Simulation summary

Compound & Symmetry & Case & Theory & Remark & Specific surface energy [J m⁻²] \\
\hline
AgF & P63/mmc & (10-10) surface, 5.3 Å film & PET-MAD-S 1.6 (machine-learned potential) & - & 0.4 \\
ferruccite (NaBF$_4$) & Cmcm, No. 63 & (1 0 0) slab, 10.2 Å thick film & optB88-vdW & doubtful: the cell isn't fully relaxed & 0.3 \\
CaMgGa$_3$ & I$\bar{4}$m2, No. 119 & (1 0 0) slab, 8.5 Å thick film & AM05 & doubtful: it includes the strain energy of another functional's geometry & 0.9 \\
CaCo2SiP & I4mm & (100) surface, 5.7 Å film & r2SCAN & - & 1.8 \\
MgY$_2$S$_3$ & I4/mmm, No. 139 & (1 0 0) slab, 7.6 Å thick film & r²SCAN+SOC & doubtful: it includes the strain energy of another functional's geometry & 1.1 \\
RuIrPd & P3m1 & (11-20) surface, 8.1 Å film & PBEsol & - & 2.9 \\
Ga6P5Sb & Cm & (010) surface, 17.6 Å film & r²SCAN+rVV10 & - & 1.1 \\
SrHN & Pnma & (001) surface, 11.1 Å film & vdW-DF-cx & doubtful: it includes the strain energy of another functional's geometry & 0.5 \\